DD-r2SCAN + one-dimensional multiphonon theory with HSE06 coupling predicts that carbon at an interstitial site paired with tellurium at a substitutional site in c-Si (net spin 1 μB at charge +1 and 0 μB at charge 0) (remark: from an extrapolated curve; other routes probably dominate; such values missed their lab check badly, and real capture can be far faster) has a direct multiphonon capture cross-section at 300 K (electron capture at charge +1) of 7e-21 cm² and a direct multiphonon capture cross-section at 300 K (hole capture at charge 0) of 4.7e-21 cm².
r2SCAN + one-dimensional multiphonon theory with HSE06 coupling gives germanium-site silver in rutile GeO2 (net spin 1 μB at charge 0 and 2 μB at charge -1) (remark: other routes probably dominate; such values missed their lab check badly, and real capture can be far faster) a direct multiphonon capture cross-section at 300 K (electron capture at charge 0) of 2.1e-21 cm².